Within DFT (r2SCAN), a neutral Pt vacancy (VPt) (site 1 of 3) in iridium platinum germanide (IrPt₃Ge₄) (space group Pm, No. 6) (32-atom cell) is found to have an average outward movement of the atoms coordinating the defect site of -0.081 Å and a maximum atomic displacement in the host lattice of 0.211 Å. Within MS-B86bl, a Hf-on-Ti substitution (HfTi) (12-fold site) in titanium gallium phosphide (Ti₆Ga₂P) (space group P6̄2m, No. 189) (1 in 18) is found to have an electronic DOS in a window of about ±0.4 eV centered on the Fermi energy of 0.906 states/eV per atom. A neutral S vacancy (VS) (site 5 of 7) in Mg1 S7 Te1 Zn7 (space group P1, No. 1) (32-atom cell, from the pure elements) was studied in MACE-MPA-0 (machine-learned potential), where its energy of formation equals 3.2 eV. Within DFT (PBEsol), Al4 As3 Ga6 N1 P6 (space group C2, No. 5) is found to have a hole effective mass (harmonic mean over directions) of 0.257 mₑ and an excess enthalpy over a mechanical mixture of I4̄m2 Ga₃Al₂N₂P₃ and I4̄m2 Ga₃Al₂As₂P₃ of 2.811 meV/atom.